DFT results

## adsorbed Sn4 cluster on otherwise adsorbate-free wurtzite ZnO(10-10), most favorable adsorption geometry found, cluster unreacted with the surface
r2SCAN+rVV10 results
remark: this method missed its lab check
average energy per atom needed to remove all atoms of the cluster from the surface to vacuum as free atoms: 3.25 eV
energy cost of dividing into two surface-bound clusters with 2 and 2 atoms: 1.27 eV

## 6-atom cluster of niobium on an α-cristobalite SiO₂(101) slab terminated with 4.9 single silanols nm⁻², most favorable adsorption geometry found, cluster unreacted with the surface
rev-vdW-DF2 results
remark: the same calculation in r2SCAN+rVV10 missed its lab check; rests on an intact structure that is metastable against reacting with the surface; the program warned about an electronic state
average energy per atom needed to remove all atoms of the cluster from the surface to vacuum as free atoms: 4.79 eV

## Sb_4/4H-SiC(0001) with each topmost Si atom capped by one H, most favorable adsorption geometry found, cluster unreacted with the surface
r2SCAN+rVV10 results
remark: this method missed its lab check
average energy per atom needed to remove all atoms of the cluster from the surface to vacuum as free atoms: 2.37 eV
energy cost of dividing into two surface-bound clusters with 2 and 2 atoms: 3.38 eV